First-principles data

non-crystalline InGaZnO4 formed by cooling at 270 kelvin per picosecond, Zn atom (bonded to 4 O at 1.91 to 2.12 Å), no defects, quench #4
functional: HSE06 on r2SCAN geometries
remark: such values missed their lab check; a learned potential made the glass
⁶⁷Zn C_Q: 21.3 MHz